DFT results

interstitial O near the interface of amorphous HfO2 on monolayer WS2, 0.3 Å into the monolayer WS2 from interface 1, bonded to 3 Hf at charge +1, bonded to 3 Hf at charge -2 | r2SCAN+rVV10 (remark: one site in one model; one charge is only metastable; includes a wider rearrangement of the stack; the defect moves or rebonds away from this site; not converged with the cell's size; its depth differs with its charge; the same calculation in HSE06 missed its lab check) | (+1/0) charge transition level above the VBM of monolayer WS₂ -1.23 eV | (0/-1) charge transition level above the VBM of monolayer WS₂ 1.86 eV